Simulation summary

r²SCAN run on SrZr4Al2C3 (space group #164) finished: E_form = -0.61 eV atom⁻¹
r²SCAN run on Li2GaBS4 (space group Pc) finished: conduction-band effective mass = 0.79 m_0
r²SCAN run on alpha-TiO finished: G = 122 GPa, E-modulus = 307 GPa
r²SCAN+rVV10 run on ZnIn2SnP4 (space group #121) finished: total magnetic moment per atom = 0.00 μB/atom